First-principles data

| Crystal | Symmetry | Functional | Result |
|---|---|---|---|
| PuRh3 | Pm-3m | GGA-PBE | maximum magnetic moment on an individual atom 4.10 μB; saturation magnetic polarisation Js 0.59 T; Fermi-level spin polarization magnitude 60 %; ferromagnetic stabilization energy relative to the lowest competing magnetic order 25 meV per magnetic atom |
| Li3Fe2CrO6 | C2/m | r2SCAN+U | magnetization M 0.00 μ_B/atom |